cobalt at the Σ7 twist grain boundary on the (0001) plane of hcp ruthenium, solute concentration per unit boundary area: 0.75 nm⁻²
functional: GGA-PBEsol
remark: the same calculation in r2SCAN missed its lab check
segregation energy at the most stable site, relative to the most stable site in bulk Ru (negative = bound): -0.19 eV